{"compound": "bare W(110) surface", "system": "C atom (in CH3; bonded to 3 H, and to 3 W of the surface) of the adsorbed product of the step GaMe3 → GaMe2* + Me*, coverage 0.88 per nm²", "method": "PBEsol ΔSCF on r²SCAN+rVV10 geometries", "remark": "not checked against measurements; the product may have lower forms", "core-level C 1s binding-energy shift (relative to C bonded to 3 H and Ga in gaseous GaMe3, after adding the adsorbate-free surface's work function) [eV]": -0.20}
{"compound": "bare RuAl (110) substrate", "system": "C atom (bonded to H and 2 C, and to Ru of the surface; one of 3 alike) of intact adsorbed Pt(MeCp)Me3, coverage 1.00 per nm²", "method": "RPBE ΔSCF on r²SCAN+rVV10 geometries", "remark": "not checked against measurements; partly dissociated, with a bond stretched by over 18%; at best metastable, as a reacted form is lower", "core-level C 1s binding-energy shift (relative to C bonded to H, 2 C and Pt in gaseous Pt(MeCp)Me3, a mean over 3 such atoms, after adding the adsorbate-free surface's work function) [eV]": -1.62}
{"compound": "bare Al(111) surface", "system": "C atom (in C5H5Ru; bonded to H, 2 C and Ru; one of 5 alike) of the adsorbed product of the step RuCp2 → Ru(C5H5)* + C5H5*, coverage 0.91 per nm²", "method": "PBEsol ΔSCF on r²SCAN+rVV10 geometries", "remark": "not checked against measurements; the product may have lower forms", "core-level C 1s binding-energy shift (relative to C bonded to H, 2 C and Ru in gaseous RuCp2, after adding the adsorbate-free surface's work function) [eV]": -1.36}
{"compound": "hydroxyl-terminated bixbyite In2O3(111) with 3.4 bridging OH groups per square nanometer", "system": "C atom (in C8H24N4Ta; bonded to 3 H and N; one of 8 alike) of the adsorbed product of the step O-H* + Ta(NMe2)5 → O-Ta(NMe2)4* + HNMe2, coverage 0.56 per nm²", "method": "r²SCAN ΔSCF on r²SCAN+rVV10 geometries", "remark": "not checked against measurements; the product may have lower forms", "core-level C 1s binding-energy shift (relative to C bonded to 3 H and N in gaseous Ta(NMe2)5) [eV]": -0.49, "initial-state part of the C 1s shift (relative to C bonded to 3 H and N in gaseous Ta(NMe2)5) [eV]": 0.24, "final-state (screening) part of the C 1s shift (relative to C bonded to 3 H and N in gaseous Ta(NMe2)5) [eV]": -0.73}
{"compound": "bare Ir(111) surface", "system": "C atom (bonded to 2 H and 2 C; one of 5 alike) of intact adsorbed (1,5-cyclooctadiene)(ethylcyclopentadienyl)iridium, coverage 0.63 per nm²", "method": "PBEsol ΔSCF on r²SCAN+rVV10 geometries", "remark": "not checked against measurements; partly dissociated, with a bond stretched by over 18%", "core-level C 1s binding-energy shift (relative to C bonded to 2 H and 2 C in gaseous Ir(EtCp)(cod), a mean over 5 such atoms, after adding the adsorbate-free surface's work function) [eV]": -0.31}
{"compound": "4H-silicon carbide", "system": "defect pair of an arsenic-for-silicon substitution and a germanium-for-silicon substitution, 4H polytype, charge +1, on the Si site with 4 C at 1.88 to 1.89 Å and the Si site with 4 C at 1.89 to 1.90 Å, atom: C with 2 Si at 1.89 Å, 1 As at 1.91 Å and 1 Ge at 1.98 Å, 1.9 Å from the defect", "method": "PBEsol ΔSCF on r²SCAN geometries", "remark": "such values missed their lab check", "core-level C 1s binding-energy shift (relative to the same site in the perfect crystal) [eV]": 1.10, "core-level C 1s binding-energy shift (relative to the mean over C's sites in the perfect crystal) [eV]": 1.07}
{"compound": "bare Rh(111)", "system": "C atom (in C2H6N; bonded to 3 H and N; one of 2 alike) of the adsorbed product of the step SiMe3(NMe2) → SiMe3* + NMe2*, coverage 1.01 per nm²", "method": "PBEsol ΔSCF on r²SCAN+rVV10 geometries", "remark": "not checked against measurements; the product may have lower forms", "core-level C 1s binding-energy shift (relative to C bonded to 3 H and N in gaseous SiMe3(NMe2), after adding the adsorbate-free surface's work function) [eV]": -0.88}
{"compound": "hydroxylated β-Ga2O3(010) at a terminal OH coverage of 5.8 nm⁻² and a bridging OH coverage of 5.8 nm⁻²", "system": "C atom (in C2H5Ga; bonded to 3 H and C) of the adsorbed product of the step O-H* + O-GaEt2* → (O)2GaEt* + C2H6 (earlier: GaEt3 binds at O-H and loses Et as C2H6), coverage 0.73 per nm²", "method": "r²SCAN ΔSCF on r²SCAN+rVV10 geometries", "remark": "not checked against measurements; the product may have lower forms", "core-level C 1s binding-energy shift (relative to C bonded to 3 H and C in gaseous GaEt3) [eV]": -0.95, "initial-state part of the C 1s shift (relative to C bonded to 3 H and C in gaseous GaEt3) [eV]": -0.20, "final-state (screening) part of the C 1s shift (relative to C bonded to 3 H and C in gaseous GaEt3) [eV]": -0.75}
{"compound": "hydroxylated monoclinic HfO2(-111) slab carrying 2.3 terminal OH groups, 2.3 bridging OH groups and 2.3 H2O molecules per square nanometer of surface", "system": "C atom (in C4H10AlO; bonded to 3 H and Al) of the adsorbed product of the step O-H* + AlMe2(OiPr) → O-AlMe(OiPr)* + CH4, coverage 0.76 per nm²", "method": "PBEsol ΔSCF on r²SCAN+rVV10 geometries", "remark": "not checked against measurements; the product may have lower forms", "core-level C 1s binding-energy shift (relative to C bonded to 3 H and Al in gaseous AlMe2(OiPr)) [eV]": -0.98}
{"compound": "bare θ-TaN(0001), ending in Ta", "system": "C atom (in C3H7O; bonded to H, O and 2 C) of reacted iPrOH (split into C3H7O (on Ta) and H (on Ta)), coverage 1.12 per nm²", "method": "RPBE ΔSCF on r²SCAN+rVV10 geometries", "remark": "not checked against measurements; the surface is metastable, as it has a lower form; other products may be lower", "core-level C 1s binding-energy shift (relative to C bonded to H, O and 2 C in gaseous iPrOH, after adding the adsorbate-free surface's work function) [eV]": -0.72}
{"compound": "hydroxylated α-Al2O3(0001), with 15.3 bridging OH per nm²", "system": "C atom (in C5HF6O2, which has no bond to the surface; bonded to 3 F and C; one of 2 alike) of reacted hexafluoroacetylacetone (enol) (split into C5HF6O2 (with no bond to the surface) and H (on O)), coverage 0.73 per nm²", "method": "PBEsol ΔSCF on r²SCAN+rVV10 geometries", "remark": "not checked against measurements; other products may be lower", "core-level C 1s binding-energy shift (relative to C bonded to 3 F and C in gaseous Hhfac, a mean over 2 such atoms) [eV]": -2.42}
{"compound": "wurtzite ZnO(10-10) fluorinated to 11.9 F/nm²", "system": "C atom (bonded to 2 H, O and C) of intact adsorbed EtOH, coverage 0.75 per nm²", "method": "r²SCAN ΔSCF on r²SCAN+rVV10 geometries", "remark": "not checked against measurements; the surface is metastable, as it has a lower form", "core-level C 1s binding-energy shift (relative to C bonded to 2 H, O and C in gaseous EtOH) [eV]": 0.09, "initial-state part of the C 1s shift (relative to C bonded to 2 H, O and C in gaseous EtOH) [eV]": 1.27, "final-state (screening) part of the C 1s shift (relative to C bonded to 2 H, O and C in gaseous EtOH) [eV]": -1.18}
{"compound": "α-cristobalite SiO2(101) slab with single (Q3) silanols at a coverage of 4.9 nm⁻²", "system": "C atom (in a molecule with no bond to the surface; bonded to 3 H and N; one of 8 alike) of intact adsorbed Zr(NMe2)4, coverage 0.61 per nm²", "method": "r²SCAN ΔSCF on r²SCAN+rVV10 geometries", "remark": "not checked against measurements; at best metastable, as a reacted form is lower", "core-level C 1s binding-energy shift (relative to C bonded to 3 H and N in gaseous Zr(NMe2)4, a mean over 8 such atoms) [eV]": 0.39, "initial-state part of the C 1s shift (relative to C bonded to 3 H and N in gaseous Zr(NMe2)4, a mean over 8 such atoms) [eV]": 1.05, "final-state (screening) part of the C 1s shift (relative to C bonded to 3 H and N in gaseous Zr(NMe2)4, a mean over 8 such atoms) [eV]": -0.66}
{"compound": "clean hexagonal La2O3(0001)", "system": "C atom (bonded to 3 H and Si; one of 3 alike) of intact adsorbed SiMe3Cl, coverage 0.83 per nm²", "method": "PBEsol ΔSCF on r²SCAN+rVV10 geometries", "remark": "not checked against measurements; at best metastable, as a reacted form is lower; a little less sure, as it converged slowly", "core-level C 1s binding-energy shift (relative to C bonded to 3 H and Si in gaseous SiMe3Cl) [eV]": -0.88}
{"compound": "bare anatase TiO2(101)", "system": "C atom (bonded to 2 C and N) of intact adsorbed aniline, coverage 0.86 per nm²", "method": "r²SCAN ΔSCF on r²SCAN+rVV10 geometries", "remark": "not checked against measurements", "core-level C 1s binding-energy shift (relative to C bonded to N and 2 C in gaseous aniline) [eV]": -0.05, "initial-state part of the C 1s shift (relative to C bonded to N and 2 C in gaseous aniline) [eV]": 1.22, "final-state (screening) part of the C 1s shift (relative to C bonded to N and 2 C in gaseous aniline) [eV]": -1.27}
{"compound": "clean (10-10) surface of β-Si3N4", "system": "C atom (in C6H6N; bonded to N and 2 C) of reacted aniline (split into C6H6N (on Si) and H (on N)), coverage 0.76 per nm²", "method": "PBEsol ΔSCF on r²SCAN+rVV10 geometries", "remark": "not checked against measurements; other products may be lower; less sure, as electrons probably drifted into a level that the hole pulls down", "core-level C 1s binding-energy shift (relative to C bonded to N and 2 C in gaseous aniline) [eV]": 0.88}